{"compound": "Ba2PtBi2", "space_group": "Imm2", "method": "DFT (PBE)", "ρ [g/cc]": 8.28, "formation energy with respect to competing phases [meV atom⁻¹]": 42, "cohesion energy [eV atom⁻¹]": 3.65, "DOS at the Fermi level [per eV per atom]": 0.30}
{"compound": "rhombohedral RhPt₃Al₃Ge", "space_group": "R3", "method": "DFT (PBE)", "ρ [g/cc]": 11.77, "formation energy with respect to competing phases [meV atom⁻¹]": 65, "cohesion energy [eV atom⁻¹]": 5.39, "DOS at the Fermi level [per eV per atom]": 0.16}
{"compound": "tetragonal Co₃Cu₂Be₂Al₂", "space_group": "I4mm", "method": "DFT (r2SCAN)", "ρ [g/cc]": 6.69, "cohesion energy [eV atom⁻¹]": 4.35, "DOS at the Fermi level [per eV per atom]": 0.269}
{"compound": "monoclinic HgPtS₂", "space_group": "C2/m", "method": "r²SCAN+rVV10", "ρ [g/cc]": 8.93, "formation energy with respect to competing phases [meV atom⁻¹]": 54, "cohesion energy [eV atom⁻¹]": 3.59}
{"compound": "monoclinic YH₂Se₂Br", "space_group": "P2₁/m", "method": "rev-vdW-DF2", "ρ [g/cc]": 4.28, "formation energy with respect to competing phases [meV atom⁻¹]": 60}
{"compound": "tetragonal TlCrF₄", "space_group": "P4/mmm", "method": "DFT (r2SCAN)", "ρ [g/cc]": 5.94, "formation energy with respect to competing phases [meV atom⁻¹]": 26, "cohesion energy [eV atom⁻¹]": 4.25}
{"compound": "trigonal ScNb₂Ru₃", "space_group": "P3̄m1", "method": "DFT (r2SCAN)", "ρ [g/cc]": 9.33, "cohesion energy [eV atom⁻¹]": 6.43, "DOS at the Fermi level [per eV per atom]": 0.49}
{"compound": "monoclinic TaO₂(OCN)", "space_group": "P2₁", "method": "rev-vdW-DF2", "ρ [g/cc]": 4.72, "formation energy with respect to competing phases [meV atom⁻¹]": 157}
{"compound": "NaMgF3", "space_group": "Cmcm", "method": "DFT (r2SCAN)", "ρ [g/cc]": 3.18, "formation energy with respect to competing phases [meV atom⁻¹]": 28, "cohesion energy [eV atom⁻¹]": 4.57, "measured": "NaMgF3 (neighborite, Pnma): density 3.058 g/cm³ (X-ray density)"}
{"compound": "rhombohedral K₃SbBr₆", "space_group": "R3̄", "method": "r²SCAN+rVV10", "ρ [g/cc]": 3.22, "cohesion energy [eV atom⁻¹]": 2.89}
{"compound": "cubic LuRh₂Sn", "space_group": "Fm3̄m", "method": "DFT (r2SCAN)", "ρ [g/cc]": 11.86, "cohesion energy [eV atom⁻¹]": 5.45, "DOS at the Fermi level [per eV per atom]": 0.474}
{"compound": "monoclinic KLi₂Cu₃N₂", "space_group": "C2", "method": "DFT (r2SCAN)", "ρ [g/cc]": 3.70, "formation energy with respect to competing phases [meV atom⁻¹]": 69, "cohesion energy [eV atom⁻¹]": 3.31}
{"compound": "CoIrO2", "space_group": "R-3m", "method": "r²SCAN+U", "ρ [g/cc]": 11.83, "formation energy with respect to competing phases [meV atom⁻¹]": 96, "DOS at the Fermi level [per eV per atom]": 0.37}
{"compound": "rhombohedral Hg₉Se", "space_group": "R3̄m", "method": "r²SCAN+rVV10", "ρ [g/cc]": 12.30, "cohesion energy [eV atom⁻¹]": 0.96, "DOS at the Fermi level [per eV per atom]": 0.30}
{"compound": "LiSr2AlSi2", "space_group": "Pmc21", "method": "DFT (r2SCAN)", "ρ [g/cc]": 3.11, "formation energy with respect to competing phases [meV atom⁻¹]": 38, "cohesion energy [eV atom⁻¹]": 3.47, "DOS at the Fermi level [per eV per atom]": 0.03}
{"compound": "Bi2HgTe3", "space_group": "P-3m1", "method": "DFT (r2SCAN)", "ρ [g/cc]": 7.70, "formation energy with respect to competing phases [meV atom⁻¹]": 31, "cohesion energy [eV atom⁻¹]": 2.17}
{"compound": "tetragonal BaZnI₄", "space_group": "I4₁/a", "method": "r²SCAN+rVV10", "ρ [g/cc]": 4.90, "formation energy with respect to competing phases [meV atom⁻¹]": 33, "cohesion energy [eV atom⁻¹]": 2.97}
{"compound": "orthorhombic Rb₃AgSn₄", "space_group": "Pmmn", "method": "r²SCAN+rVV10", "ρ [g/cc]": 4.50, "formation energy with respect to competing phases [meV atom⁻¹]": -18, "cohesion energy [eV atom⁻¹]": 2.76}
{"compound": "Th2GeP", "space_group": "R-3m", "method": "DFT (PBEsol)", "ρ [g/cc]": 9.11, "DOS at the Fermi level [per eV per atom]": 0.51}
{"compound": "I2O5", "space_group": "P21/c", "method": "r²SCAN+rVV10", "ρ [g/cc]": 5.30, "formation energy with respect to competing phases [meV atom⁻¹]": -59, "cohesion energy [eV atom⁻¹]": 2.74, "measured": "density 4.98 g/cm³ (298 K)"}
{"compound": "tetragonal RaB₂C₂", "space_group": "I4/mcm", "method": "DFT (r2SCAN)", "ρ [g/cc]": 6.44, "formation energy with respect to competing phases [meV atom⁻¹]": 48, "cohesion energy [eV atom⁻¹]": 6.00}
{"compound": "rhombohedral RbInZrBr₆", "space_group": "R3", "method": "r²SCAN+rVV10", "ρ [g/cc]": 4.36, "formation energy with respect to competing phases [meV atom⁻¹]": 5, "cohesion energy [eV atom⁻¹]": 3.59}
{"compound": "LiMgCd2", "space_group": "Fm-3m", "method": "DFT (r2SCAN)", "ρ [g/cc]": 5.42, "formation energy with respect to competing phases [meV atom⁻¹]": 6, "cohesion energy [eV atom⁻¹]": 1.54, "DOS at the Fermi level [per eV per atom]": 0.28}
{"compound": "orthorhombic MgGa₂As₃H₃Se", "space_group": "Cmc2₁", "method": "DFT (r2SCAN)", "ρ [g/cc]": 3.81, "formation energy with respect to competing phases [meV atom⁻¹]": 135, "cohesion energy [eV atom⁻¹]": 2.89}